Computed values

Compound  Symmetry  Case  Method  Result
LaPtSi$_2$ (110) surface  Cmcm  -  DFT (r2SCAN)  E$_{vac}$ − E$_F$ 2.93 eV
HfCuSi2  P4/nmm  -  r2SCAN+rVV10  heat of formation -0.50 eV per atom
thorium orthogermanate (ThGeO$_4$)  I4$_1$/a  (110) surface  DFT (r2SCAN)  surface energy 1.25 J/m^2
Co$_3$Ga$_2$Ge  Cmmm  -  DFT (r2SCAN)  volumetric mass density 9.20 g/cc; energy above the convex hull of competing phases 56 meV per atom; cohesive energy per atom 4.06 eV per atom; electronic DOS g(E$_F$) 0.34 per eV per atom